Formula; Space group; Case; Method; Remark; Result
K5NI2; P4/mmm; -; r²SCAN; doubtful; density of states within about 0.2 eV of the Fermi level 0.095 states/eV per atom
Tl3CeF6; Fm-3m; at 2 GPa; r²SCAN; -; "density of states within about 0.2 eV of the Fermi level 0.390 states/eV per atom; spin polarisation near the Fermi level 68.15 %; largest spin moment on one atom 0.766 μB"
WSiC₂; P6₃mc, No. 186; under biaxial strain of -1% in the (0001) plane; r²SCAN; -; density of states within about 0.2 eV of the Fermi level 0.354 states/eV per atom
TiNbSi₂; Pmm2, No. 25; -; GGA-PBE; -; "density of states within about 0.2 eV of the Fermi level 0.599 states/eV per atom; mean Fermi velocity 4.510 10⁵ m/s"
Pt₂Ni₂Ga₃Al₃; Pm, No. 6; under biaxial strain of -1.5% in the (001) plane; LDA; -; density of states within about 0.2 eV of the Fermi level 0.230 states/eV per atom
Cr₃NiAs₄; P3̄m1, No. 164; -; r²SCAN; -; "density of states within about 0.2 eV of the Fermi level 0.359 states/eV per atom; spin polarisation near the Fermi level 46.48 %; largest spin moment on one atom 3.358 μB"
Pb₂Mn₂PAs; P4mm, No. 99; lattice parameters set to Na₂Mn₂PAs values; GGA-PBE; -; "density of states within about 0.2 eV of the Fermi level 0.786 states/eV per atom; largest spin moment on one atom 2.192 μB"
CoPt₃GeSi₃; Pm, No. 6; [100] axis strained uniaxially by +1.5%; revPBE; -; density of states within about 0.2 eV of the Fermi level 0.299 states/eV per atom
InHgB₂C₂; P3̄m1, No. 164; -; rVV10; -; density of states within about 0.2 eV of the Fermi level 0.335 states/eV per atom
GaN; P-6m2; -; GGA-PBE; -; "density of states within about 0.2 eV of the Fermi level 0.272 states/eV per atom; mean Fermi velocity 4.992 10⁵ m/s; energy relative to the wurtzite structure 946.9 meV/atom"
SrHfTe₆; -; ultrathin sheet, isotropic in-plane strain of +1%; revPBE; -; density of states within about 0.2 eV of the Fermi level 0.386 states/eV per atom
Si4CGe3; Amm2; -1.6% uniaxial strain along [010]; GGA-PBEsol; doubtful; density of states within about 0.2 eV of the Fermi level 0.135 states/eV per atom
Co₄Ni₃Cu; Pmmm, No. 47; [010] axis strained uniaxially by +3%; WC; -; "density of states within about 0.2 eV of the Fermi level 1.113 states/eV per atom; spin polarisation near the Fermi level -71.55 %; largest spin moment on one atom 1.637 μB"
RuNbO₄; Cmmm, No. 65; under biaxial strain of +2.4% in the (100) plane; GGA-PBEsol; -; "density of states within about 0.2 eV of the Fermi level 0.713 states/eV per atom; spin polarisation near the Fermi level -35.66 %; largest spin moment on one atom 0.539 μB"
ReMoO₆; P4/mmm, No. 123; +2% axial strain along [100] at fixed cross-section; r²SCAN; -; "density of states within about 0.2 eV of the Fermi level 0.160 states/eV per atom; energy relative to the unstrained cell 9.941 meV/atom; uniaxial stress, positive in tension 11.47 GPa"
AuCu₂Sn; P6̄m2, No. 187; -; r²SCAN; -; "density of states within about 0.2 eV of the Fermi level 0.408 states/eV per atom; mean Fermi velocity 10.04 10⁵ m/s"
BaIn₄Si₃; P4/mmm, No. 123; -; SCAN; -; density of states within about 0.2 eV of the Fermi level 0.426 states/eV per atom
Au₂Cu₂In₃Sn; Pmm2, No. 25; under biaxial strain of +1% in the (010) plane; GGA-PBE; doubtful; "density of states within about 0.2 eV of the Fermi level 0.314 states/eV per atom; energy relative to the unstrained cell 0.163 meV/atom"
Hg5S3Se2; R-3m; -; GGA-PBEsol; doubtful; density of states within about 0.2 eV of the Fermi level 0.352 states/eV per atom
RuAl2; P4/mmm; -; MS2; -; "density of states within about 0.2 eV of the Fermi level 0.355 states/eV per atom; mean Fermi velocity 8.410 10⁵ m/s"
Li₂AuAgSn₂; P6̄m2, No. 187; -; GGA-PBE; -; density of states within about 0.2 eV of the Fermi level 0.258 states/eV per atom
BaSc₂SnO₆; P4/mmm, No. 123; lattice parameters set to BaAl₂SnO₆ values; GGA-PBEsol; -; density of states within about 0.2 eV of the Fermi level 0.308 states/eV per atom
PbTiO₂Se; P4/mmm, No. 123; lattice parameters set to PbTiO₂S values; GGA-PBEsol; doubtful; density of states within about 0.2 eV of the Fermi level 0.086 states/eV per atom
NbTaV₂Si₄; Pmmm, No. 47; -; GGA-PBEsol; -; density of states within about 0.2 eV of the Fermi level 0.592 states/eV per atom